Crystal & System & Functional & Remark & Result \\
\hline
Si(100)-(2×1), with one F on each dimer atom & etch step (*Si)2(*SiF)SiF + HCl(g) → (*Si)2SiClF + *SiHF (HCl breaking the Si-Si dimer bond), 1.18 nm² cell & rev-vdW-DF2//r2SCAN+rVV10 & r2SCAN+rVV10 missed its lab check on barriers & activation energy Ea with respect to the adsorbed reactant state 1.25 eV; transition state energy ETS referenced to the free reactants 1.06 eV; reverse barrier height 2.12 eV; ΔE‡_overall (maximum of Ej − Ei with state j after state i) 1.25 eV \\
α-cristobalite SiO2(101) surface with 4.9 single silanols/nm² & etch step (*O)SiF3 + H2(g) → *OH + SiHF3(g) (H2 breaking the last Si-O back bond; once the site has reacted with 2 HF), supercell cross-section 1.63 nm² & r2SCAN+rVV10 & this method missed its lab check on barriers & activation energy Ea with respect to the adsorbed reactant state 2.23 eV; transition state energy ETS referenced to the free reactants 2.16 eV; backward barrier from the surface-bound products 1.21 eV; effective barrier (largest energy rise from an earlier to a later state along the pathway, including desorption) 2.23 eV \\